Calculated properties

vacancy-ordered double perovskite Cs2PtI6(111) surface, t_film = 19.5 Å by GGA-PBE -> ionization potential 5.4 eV
ordered Zr0.5Hf0.5N(110) surface [P4/mmm], t_film = 11.3 Å by revPBE -> work function 2.1 eV